Computed values

Q: What does DFT-r2SCAN give for the 197Au Mössbauer spectrum of La2Ag3Au4 [Fmmm]?
A: The Mössbauer quadrupole splitting of gold is -1.61 mm/s, the Au-site Vzz is -13.7 ×10²¹ V/m² and the Au quadrupolar asymmetry parameter ηQ is 0.81.

Q: What does r²SCAN+rVV10 give for recoil-free γ-ray resonance absorption by gold-197 in orthorhombic C5H9AuBr3N [Pnma, No. 62]?
A: The Mössbauer quadrupole splitting of gold is -2.36 mm/s, the Au-site Vzz is -21.5 ×10²¹ V/m² and the Au quadrupolar asymmetry parameter ηQ is 0.46.

Q: What does DFT-r2SCAN give for recoil-free γ-ray resonance absorption by iridium-193 in monoclinic IrMo2Ti8 [C2/m, No. 12]?
A: The Mössbauer quadrupole splitting of iridium is 0.88 mm/s, the Ir-site Vzz is 5.57 ×10²¹ V/m² and the Ir quadrupolar asymmetry parameter ηQ is 0.41.

Q: What does DFT-r2SCAN give for the 193Ir Mössbauer spectrum of Y3Sc3IrSi2 [P-62m]?
A: The Mössbauer quadrupole splitting of iridium is 0.71 mm/s, the Ir-site Vzz is 4.61 ×10²¹ V/m² and the Ir quadrupolar asymmetry parameter ηQ is 0.00.

Q: What does DFT-r2SCAN give for recoil-free γ-ray resonance absorption by gold-197 in orthorhombic AuPt2Ca2 [Immm, No. 71]?
A: The Mössbauer quadrupole splitting of gold is 3.64 mm/s, the Au-site Vzz is 32.4 ×10²¹ V/m² and the Au quadrupolar asymmetry parameter ηQ is 0.62.

Task: estimate the DFT-r2SCAN result for recoil-free γ-ray resonance absorption by iridium-193 in orthorhombic ZnIrTa [Cmcm, No. 63].
Answer: Mössbauer quadrupole splitting of iridium 1.64 mm/s, Ir-site Vzz 9.89 ×10²¹ V/m² and Ir quadrupolar asymmetry parameter ηQ 0.69

Task: estimate the DFT-r2SCAN result for recoil-free γ-ray resonance absorption by gold-197 in monoclinic AuCuS4 [P21/m, No. 11].
Answer: Mössbauer quadrupole splitting of gold 2.66 mm/s, Au-site Vzz 25.0 ×10²¹ V/m² and Au quadrupolar asymmetry parameter ηQ 0.18

Q: What does DFT-r2SCAN give for the 193Ir Mössbauer spectrum of Hf4IrPt3 [Pmm2]?
A: The Mössbauer quadrupole splitting of iridium is 4.16 mm/s, the Ir-site Vzz is 26.7 ×10²¹ V/m² and the Ir quadrupolar asymmetry parameter ηQ is 0.24.

Q: What does DFT-r2SCAN give for recoil-free γ-ray resonance absorption by iridium-193 in monoclinic Ir2La5 [C2/c, No. 15]?
A: The Mössbauer quadrupole splitting of iridium is 4.56 mm/s, the Ir-site Vzz is 28.0 ×10²¹ V/m² and the Ir quadrupolar asymmetry parameter ηQ is 0.59.

Q: What does DFT-r2SCAN give for recoil-free γ-ray resonance absorption by iridium-193 in monoclinic Ir2La6C [P21/c, No. 14]?
A: The Mössbauer quadrupole splitting of iridium is 4.37 mm/s, the Ir-site Vzz is 28.3 ×10²¹ V/m² and the Ir quadrupolar asymmetry parameter ηQ is 0.14.

Q: What does DFT-r2SCAN give for recoil-free γ-ray resonance absorption by gold-197 in hexagonal In3Au2Pd3 [P63/mcm, No. 193]?
A: The Mössbauer quadrupole splitting of gold is -1.52 mm/s, the Au-site Vzz is -14.4 ×10²¹ V/m² and the Au quadrupolar asymmetry parameter ηQ is 0.00.

Task: estimate the DFT-r2SCAN result for recoil-free γ-ray resonance absorption by gold-197 in orthorhombic AuCuY [Cmcm, No. 63].
Answer: Mössbauer quadrupole splitting of gold -1.92 mm/s, Au-site Vzz -18.1 ×10²¹ V/m² and Au quadrupolar asymmetry parameter ηQ 0.01

Task: estimate the DFT-r2SCAN result for recoil-free γ-ray resonance absorption by iridium-193 in orthorhombic Sn2IrY3 [Pnma, No. 62].
Answer: Mössbauer quadrupole splitting of iridium 6.30 mm/s, Ir-site Vzz 40.8 ×10²¹ V/m² and Ir quadrupolar asymmetry parameter ηQ 0.06

Task: estimate the DFT-r2SCAN result for the 197Au Mössbauer spectrum of AuAs4 [P21/c].
Answer: Mössbauer quadrupole splitting of gold 1.37 mm/s, Au-site Vzz 11.5 ×10²¹ V/m² and Au quadrupolar asymmetry parameter ηQ 0.90

Task: estimate the r²SCAN+rVV10 result for recoil-free γ-ray resonance absorption by iridium-193 in orthorhombic IrCs2OCl5 [Cmcm, No. 63].
Answer: Mössbauer quadrupole splitting of iridium 0.24 mm/s, Ir-site Vzz 1.51 ×10²¹ V/m² and Ir quadrupolar asymmetry parameter ηQ 0.47

Task: estimate the DFT-r2SCAN result for recoil-free γ-ray resonance absorption by gold-197 in rhombohedral SnZn12Au6 [R-3m, No. 166].
Answer: Mössbauer quadrupole splitting of gold 0.78 mm/s, Au-site Vzz 7.16 ×10²¹ V/m² and Au quadrupolar asymmetry parameter ηQ 0.39

Task: estimate the DFT-r2SCAN result for recoil-free γ-ray resonance absorption by iridium-193 in tetragonal IrRh8 [I4/mmm, No. 139].
Answer: Mössbauer quadrupole splitting of iridium 0.08 mm/s, Ir-site Vzz 0.50 ×10²¹ V/m² and Ir quadrupolar asymmetry parameter ηQ 0.00

Q: What does DFT-r2SCAN give for recoil-free γ-ray resonance absorption by iridium-193 in tetragonal IrPrP [I41md, No. 109]?
A: The Mössbauer quadrupole splitting of iridium is 6.06 mm/s, the Ir-site Vzz is 39.1 ×10²¹ V/m² and the Ir quadrupolar asymmetry parameter ηQ is 0.17.

Task: estimate the DFT-r2SCAN result for recoil-free γ-ray resonance absorption by gold-197 in tetragonal Au2LaCa2 [P4/mbm, No. 127].
Answer: Mössbauer quadrupole splitting of gold 1.80 mm/s, Au-site Vzz 16.3 ×10²¹ V/m² and Au quadrupolar asymmetry parameter ηQ 0.53

Task: estimate the DFT-r2SCAN result for recoil-free γ-ray resonance absorption by gold-197 in tetragonal AuFe2V2 [P4/mbm, No. 127].
Answer: Mössbauer quadrupole splitting of gold 1.78 mm/s, Au-site Vzz 16.8 ×10²¹ V/m² and Au quadrupolar asymmetry parameter ηQ 0.00

Q: What does DFT-r2SCAN give for the 197Au Mössbauer spectrum of Co4Au2Si7 [C2/m]?
A: The Mössbauer quadrupole splitting of gold is -3.78 mm/s, the Au-site Vzz is -31.7 ×10²¹ V/m² and the Au quadrupolar asymmetry parameter ηQ is 0.90.

Task: estimate the DFT-r2SCAN result for the 193Ir Mössbauer spectrum of Sc2IrGe [P21/m].
Answer: Mössbauer quadrupole splitting of iridium 5.44 mm/s, Ir-site Vzz 34.8 ×10²¹ V/m² and Ir quadrupolar asymmetry parameter ηQ 0.29

Task: estimate the DFT-r2SCAN result for recoil-free γ-ray resonance absorption by gold-197 in rhombohedral Au6RhSr12 [R-3, No. 148].
Answer: Mössbauer quadrupole splitting of gold -1.32 mm/s, Au-site Vzz -11.6 ×10²¹ V/m² and Au quadrupolar asymmetry parameter ηQ 0.68

Q: What does r²SCAN+rVV10 give for recoil-free γ-ray resonance absorption by gold-197 in orthorhombic SnAuAgSe4 [Imma, No. 74]?
A: The Mössbauer quadrupole splitting of gold is 0.70 mm/s, the Au-site Vzz is 6.47 ×10²¹ V/m² and the Au quadrupolar asymmetry parameter ηQ is 0.36.

Task: estimate the DFT-r2SCAN result for recoil-free γ-ray resonance absorption by gold-197 in rhombohedral AuZnO2 [R-3m, No. 166].
Answer: Mössbauer quadrupole splitting of gold -3.50 mm/s, Au-site Vzz -33.0 ×10²¹ V/m² and Au quadrupolar asymmetry parameter ηQ 0.00

Q: What does DFT-r2SCAN give for recoil-free γ-ray resonance absorption by iridium-193 in tetragonal Au2IrSc3 [P4/mmm, No. 123]?
A: The Mössbauer quadrupole splitting of iridium is -0.61 mm/s, the Ir-site Vzz is -3.95 ×10²¹ V/m² and the Ir quadrupolar asymmetry parameter ηQ is 0.00.

Q: What does r²SCAN+rVV10 give for the 197Au Mössbauer spectrum of KTl2AuO2 [Pnnm]?
A: The Mössbauer quadrupole splitting of gold is -5.09 mm/s, the Au-site Vzz is -47.8 ×10²¹ V/m² and the Au quadrupolar asymmetry parameter ηQ is 0.16.

Q: What does r²SCAN+rVV10 give for the 197Au Mössbauer spectrum of Y2AgAuSe4 [P-6m2]?
A: The Mössbauer quadrupole splitting of gold is -4.36 mm/s, the Au-site Vzz is -41.1 ×10²¹ V/m² and the Au quadrupolar asymmetry parameter ηQ is 0.00.

Task: estimate the DFT-r2SCAN result for the 193Ir Mössbauer spectrum of HfTaMn2Ir2Al2 [P-4m2].
Answer: Mössbauer quadrupole splitting of iridium 0.21 mm/s, Ir-site Vzz 1.31 ×10²¹ V/m² and Ir quadrupolar asymmetry parameter ηQ 0.56

Q: What does DFT-r2SCAN give for the 197Au Mössbauer spectrum of Ba2AuSi2 [C2/m]?
A: The Mössbauer quadrupole splitting of gold is 5.08 mm/s, the Au-site Vzz is 47.8 ×10²¹ V/m² and the Au quadrupolar asymmetry parameter ηQ is 0.12.

Q: What does DFT-r2SCAN give for the 193Ir Mössbauer spectrum of Mg2Ir2Sn [C2/c]?
A: The Mössbauer quadrupole splitting of iridium is -3.18 mm/s, the Ir-site Vzz is -20.4 ×10²¹ V/m² and the Ir quadrupolar asymmetry parameter ηQ is 0.26.

Q: What does DFT-r2SCAN give for recoil-free γ-ray resonance absorption by gold-197 in monoclinic Rh2AuTe4 [C2/m, No. 12]?
A: The Mössbauer quadrupole splitting of gold is -1.57 mm/s, the Au-site Vzz is -14.8 ×10²¹ V/m² and the Au quadrupolar asymmetry parameter ηQ is 0.04.